compound; space group; case; theory; total spin moment ms of the cell [Bohr magnetons]; largest single-site spin moment (m_max) [Bohr magnetons]
ordered Mg₀.₇₅Zn₀.₂₅O; Cmmm, orthorhombic; neutral zinc vacancy (V_{Zn}), -1% equibiaxial strain in (001) ∥ cubic {110}, supercell size: 32 atoms; PBEsol; 1.997; 0.182